When triclinic Li₅N₃H₄ in P1 is calculated with PBE, the shear modulus is 28 GPa and the Young's modulus is 67 GPa.